| Crystal | Space group | System | Theory | Remark | a_iso(³⁵Cl) [MHz] | Axial part b of the chlorine-35 hyperfine interaction (where A∥ = a + 2b) [MHz] |
|---|---|---|---|---|---|---|
| wurtzite AlN | P63mc | Cl on N's site, charge +1, spin 1/2, about Cs symmetry, nucleus: Cl with 4 Al at 2.28 to 2.46 Å, part of the defect, 2.46 Å from the atom with the most spin | DD-PBE0 on HSE06 geometries | the isotropic part lacks core polarization | -0.46 | 0.16 |
| 4H-SiC | P63mc | Cl on C's site next to interstitial O, 4H polytype, charge 0, spin 1/2, on the quasi-cubic site of C, about Cs symmetry, nucleus: Cl with 2 Si at 2.10 to 2.21 Å and 1 O at 2.29 Å, part of the defect, 2.21 Å from the atom with the most spin | r²SCAN on HSE06 geometries | the isotropic part lacks core polarization; in a test radical the isotropic part was over 25% off the all-electron value | 76.1 | 0.45 |
| silicon | - | Cl on a lattice site, charge +2, spin 1/2, about C2v symmetry, nucleus: Cl with 2 Si at 2.39 to 2.47 Å, part of the defect, 2.97 Å from the atom with the most spin | PBEsol on HSE06 geometries | another electronic state than HSE06's; the isotropic part lacks core polarization; in a test radical the isotropic part was over 25% off the all-electron value | 73.2 | -0.42 |
| C | Fd-3m | Cl on C's site, charge +2, spin 1/2, about C3v symmetry, nucleus: Cl with 4 C at 1.73 to 2.05 Å, part of the defect, 2.05 Å from the atom with the most spin | DD-PBE0 on HSE06 geometries | the isotropic part lacks core polarization | 70.8 | 27.4 |